Simulation summary

[OFR2] fluorite uranium(IV) oxide, point defect V_U (q = 0), calculated in a cell of 24 atoms: net spin moment of the cell = 10 μB, largest spin moment on one atom = 1.500 μB
[r²SCAN+rVV10] AlLi5S4 (space group No. 11), point defect Al_S (q = 0) (site 2 of 3), calculated in a cell of 40 atoms: net spin moment of the cell = 1 μB, largest spin moment on one atom = 0.227 μB
[PBEsol] orthorhombic beryllium silicon nitride, point defect Mo_Si, 1 out of 8: net spin moment of the cell = 2 μB
[PBEsol] MgCdGe2P4 (space group I-4), Ag substituting for Cd, 1 in 5 (remark: doubtful): net spin moment of the cell = 0.230 μB, largest spin moment on one atom = 0.025 μB